1. C8H5ClO3 (P21/c): r²SCAN+rVV10 principal EFG component V_zz at the Cl site 36.5 ×10²¹ V/m², EFG asymmetry parameter η at the Cl site 0.11, magnitude of the Cl quadrupole coupling constant 72.0 MHz, highest ν_NQR(Cl) 36.1 MHz
2. Sc3Al2B2 (Cmmm): r2SCAN principal EFG component V_zz at the Al site 0.41 ×10²¹ V/m², EFG asymmetry parameter η at the Al site 0.49, magnitude of the Al quadrupole coupling constant 1.46 MHz, highest ν_NQR(Al) 0.419 MHz, principal EFG component V_zz at the B site 0.59 ×10²¹ V/m², EFG asymmetry parameter η at the B site 0.19
3. AgSb(SO4)2 (R-3): r2SCAN principal EFG component V_zz at the Ag site -0.099 ×10²¹ V/m², EFG asymmetry parameter η at the Ag site 0.00, principal EFG component V_zz at the Sb site -1.02 ×10²¹ V/m², EFG asymmetry parameter η at the Sb site 0.00, magnitude of the Sb quadrupole coupling constant 13.4 MHz, highest ν_NQR(Sb) 4.03 MHz
4. Ti3WN4 (Pm-3m): r2SCAN principal EFG component V_zz at the Ti site -1.22 ×10²¹ V/m², EFG asymmetry parameter η at the Ti site 0.00, magnitude of the Ti quadrupole coupling constant 7.29 MHz, highest ν_NQR(Ti) 1.56 MHz, principal EFG component V_zz at the W site 0.00 ×10²¹ V/m²
5. KCuHfTeSe2 (P21/m): r²SCAN+rVV10 principal EFG component V_zz at the K site -0.78 ×10²¹ V/m², EFG asymmetry parameter η at the K site 0.48, magnitude of the K quadrupole coupling constant 1.14 MHz, highest ν_NQR(K) 0.592 MHz, principal EFG component V_zz at the Cu site 1.78 ×10²¹ V/m², EFG asymmetry parameter η at the Cu site 0.01
6. C5H9N2O8Tb (C2221): r²SCAN+rVV10 principal EFG component V_zz at the N site -5.07 ×10²¹ V/m², EFG asymmetry parameter η at the N site 0.48, magnitude of the N quadrupole coupling constant 2.51 MHz, highest ν_NQR(N) 2.18 MHz
7. Ba2Pt3RhO12 (R-3m): r2SCAN principal EFG component V_zz at the Ba site -0.25 ×10²¹ V/m², EFG asymmetry parameter η at the Ba site 0.00, magnitude of the Ba quadrupole coupling constant 1.40 MHz, highest ν_NQR(Ba) 0.701 MHz, principal EFG component V_zz at the Rh site -11.3 ×10²¹ V/m², EFG asymmetry parameter η at the Rh site 0.00
8. Y2PdGa2 (P4/mbm): r2SCAN principal EFG component V_zz at the Y site -5.96 ×10²¹ V/m², EFG asymmetry parameter η at the Y site 0.74, principal EFG component V_zz at the Pd site 7.34 ×10²¹ V/m², EFG asymmetry parameter η at the Pd site 0.00, magnitude of the Pd quadrupole coupling constant 117 MHz, highest ν_NQR(Pd) 35.1 MHz
9. Pd4BiAs (C2/c): r2SCAN principal EFG component V_zz at the Bi site 22.7 ×10²¹ V/m², EFG asymmetry parameter η at the Bi site 0.95, magnitude of the Bi quadrupole coupling constant 231 MHz, highest ν_NQR(Bi) 35.6 MHz, principal EFG component V_zz at the As site -9.90 ×10²¹ V/m², EFG asymmetry parameter η at the As site 0.24
10. Rh3Ga (Imm2): r2SCAN principal EFG component V_zz at the Ga site 4.28 ×10²¹ V/m², EFG asymmetry parameter η at the Ga site 0.65, magnitude of the Ga quadrupole coupling constant 17.7 MHz, highest ν_NQR(Ga) 9.45 MHz
11. Ni5Rh2Cu2 (C2/m): r2SCAN principal EFG component V_zz at the Rh site -1.85 ×10²¹ V/m², EFG asymmetry parameter η at the Rh site 0.46, principal EFG component V_zz at the Cu site 0.86 ×10²¹ V/m², EFG asymmetry parameter η at the Cu site 0.34, magnitude of the Cu quadrupole coupling constant 4.55 MHz, highest ν_NQR(Cu) 2.32 MHz
12. AgScP2S6 (P-31c): r²SCAN+rVV10 principal EFG component V_zz at the Ag site -1.85 ×10²¹ V/m², EFG asymmetry parameter η at the Ag site 0.00, principal EFG component V_zz at the Sc site -1.67 ×10²¹ V/m², EFG asymmetry parameter η at the Sc site 0.00, magnitude of the Sc quadrupole coupling constant 8.87 MHz, highest ν_NQR(Sc) 1.90 MHz
13. PbBi2MgO6 (R3): r2SCAN principal EFG component V_zz at the Pb site 12.1 ×10²¹ V/m², EFG asymmetry parameter η at the Pb site 0.00, principal EFG component V_zz at the Mg site 0.76 ×10²¹ V/m², EFG asymmetry parameter η at the Mg site 0.00, magnitude of the Mg quadrupole coupling constant 3.67 MHz, highest ν_NQR(Mg) 1.10 MHz
14. Ba8As5H (I-4): r²SCAN+rVV10 principal EFG component V_zz at the H site -0.036 ×10²¹ V/m², EFG asymmetry parameter η at the H site 0.00, magnitude of the H quadrupole coupling constant 0.0025 MHz, highest ν_NQR(H) 0.0018 MHz
15. La2PuS5 (Pnma): r2SCAN principal EFG component V_zz at the La site 7.77 ×10²¹ V/m², EFG asymmetry parameter η at the La site 0.09, magnitude of the La quadrupole coupling constant 38.7 MHz, highest ν_NQR(La) 8.28 MHz
16. Rb2LiIrH6 (P-3m1): r2SCAN principal EFG component V_zz at the Rb site 5.52 ×10²¹ V/m², EFG asymmetry parameter η at the Rb site 0.00, magnitude of the Rb quadrupole coupling constant 17.8 MHz, highest ν_NQR(Rb) 8.91 MHz, principal EFG component V_zz at the Li site -0.32 ×10²¹ V/m², EFG asymmetry parameter η at the Li site 0.00
17. C20H20Br2CuN4O4 (P-1): r²SCAN+rVV10 principal EFG component V_zz at the Cu site -5.52 ×10²¹ V/m², EFG asymmetry parameter η at the Cu site 0.22, magnitude of the Cu quadrupole coupling constant 29.3 MHz, highest ν_NQR(Cu) 14.8 MHz, principal EFG component V_zz at the Br site 25.7 ×10²¹ V/m², EFG asymmetry parameter η at the Br site 0.31
18. BaTa(BF4)F6 (P2/c): r2SCAN principal EFG component V_zz at the Ba site -5.52 ×10²¹ V/m², EFG asymmetry parameter η at the Ba site 0.47, magnitude of the Ba quadrupole coupling constant 31.5 MHz, highest ν_NQR(Ba) 16.3 MHz, principal EFG component V_zz at the Ta site -8.29 ×10²¹ V/m², EFG asymmetry parameter η at the Ta site 0.14
19. V2FeGe (Ama2): r2SCAN principal EFG component V_zz at the Fe site -1.90 ×10²¹ V/m², EFG asymmetry parameter η at the Fe site 0.50, principal EFG component V_zz at the Ge site -2.92 ×10²¹ V/m², EFG asymmetry parameter η at the Ge site 0.90, magnitude of the Ge quadrupole coupling constant 13.8 MHz, highest ν_NQR(Ge) 2.15 MHz
20. IrCu2Zn5 (I4/mmm): r2SCAN principal EFG component V_zz at the Cu site 1.99 ×10²¹ V/m², EFG asymmetry parameter η at the Cu site 0.00, magnitude of the Cu quadrupole coupling constant 10.6 MHz, highest ν_NQR(Cu) 5.30 MHz
21. Ca2LaIr9 (R-3m): r2SCAN principal EFG component V_zz at the Ca site 0.61 ×10²¹ V/m², EFG asymmetry parameter η at the Ca site 0.00, magnitude of the Ca quadrupole coupling constant 0.599 MHz, highest ν_NQR(Ca) 0.128 MHz, principal EFG component V_zz at the La site 12.7 ×10²¹ V/m², EFG asymmetry parameter η at the La site 0.00
22. Ta2Se9 (C2/c): r²SCAN+rVV10 principal EFG component V_zz at the Ta site -17.4 ×10²¹ V/m², EFG asymmetry parameter η at the Ta site 0.41, magnitude of the Ta quadrupole coupling constant 1334 MHz, highest ν_NQR(Ta) 281 MHz
23. Y3Fe7Cu2 (R-3m): r2SCAN principal EFG component V_zz at the Cu site -5.44 ×10²¹ V/m², EFG asymmetry parameter η at the Cu site 0.00, magnitude of the Cu quadrupole coupling constant 28.9 MHz, highest ν_NQR(Cu) 14.5 MHz
24. ScGe (Cmcm): r2SCAN principal EFG component V_zz at the Ge site -9.97 ×10²¹ V/m², EFG asymmetry parameter η at the Ge site 0.29, magnitude of the Ge quadrupole coupling constant 47.3 MHz, highest ν_NQR(Ge) 7.82 MHz
25. Ra2HfSnO6 (Fm-3m): r2SCAN principal EFG component V_zz at the Ra site 0.00 ×10²¹ V/m², principal EFG component V_zz at the Hf site 0.00 ×10²¹ V/m², principal EFG component V_zz at the Sn site 0.00 ×10²¹ V/m², principal EFG component V_zz at the O site 6.27 ×10²¹ V/m², EFG asymmetry parameter η at the O site 0.00, magnitude of the O quadrupole coupling constant 3.88 MHz
26. UCo (I213): r2SCAN principal EFG component V_zz at the Co site 1.74 ×10²¹ V/m², EFG asymmetry parameter η at the Co site 0.00, magnitude of the Co quadrupole coupling constant 17.7 MHz, highest ν_NQR(Co) 3.79 MHz
27. Ba3AlSe4Cl (Pnma): r²SCAN+rVV10 principal EFG component V_zz at the Al site -0.83 ×10²¹ V/m², EFG asymmetry parameter η at the Al site 0.37, magnitude of the Al quadrupole coupling constant 2.96 MHz, highest ν_NQR(Al) 0.864 MHz, principal EFG component V_zz at the Cl site -2.50 ×10²¹ V/m², EFG asymmetry parameter η at the Cl site 0.88
28. Na2Fe(SO4)F3 (P21/m): r²SCAN+U principal EFG component V_zz at the Fe site 4.49 ×10²¹ V/m², EFG asymmetry parameter η at the Fe site 0.88, principal EFG component V_zz at the S site -3.28 ×10²¹ V/m², EFG asymmetry parameter η at the S site 0.97, magnitude of the S quadrupole coupling constant 5.51 MHz, highest ν_NQR(S) 3.16 MHz
29. Mg14ZnSi (Amm2): r2SCAN principal EFG component V_zz at the Zn site 2.41 ×10²¹ V/m², EFG asymmetry parameter η at the Zn site 0.50, magnitude of the Zn quadrupole coupling constant 7.10 MHz, highest ν_NQR(Zn) 2.04 MHz, principal EFG component V_zz at the Si site 0.78 ×10²¹ V/m², EFG asymmetry parameter η at the Si site 0.16
30. CuMnAsO6 (P-31c): r²SCAN+U principal EFG component V_zz at the Cu site 1.36 ×10²¹ V/m², EFG asymmetry parameter η at the Cu site 0.00, magnitude of the Cu quadrupole coupling constant 7.26 MHz, highest ν_NQR(Cu) 3.63 MHz, principal EFG component V_zz at the Mn site 0.24 ×10²¹ V/m², EFG asymmetry parameter η at the Mn site 0.00
31. GdCuSn (P63mc): r2SCAN principal EFG component V_zz at the Gd site -3.01 ×10²¹ V/m², EFG asymmetry parameter η at the Gd site 0.00, magnitude of the Gd quadrupole coupling constant 92.6 MHz, highest ν_NQR(Gd) 46.3 MHz, principal EFG component V_zz at the Cu site 0.80 ×10²¹ V/m², EFG asymmetry parameter η at the Cu site 0.08
32. KFeAlF6 (C2/c): r²SCAN+U principal EFG component V_zz at the Al site 0.27 ×10²¹ V/m², EFG asymmetry parameter η at the Al site 0.22, magnitude of the Al quadrupole coupling constant 0.966 MHz, highest ν_NQR(Al) 0.287 MHz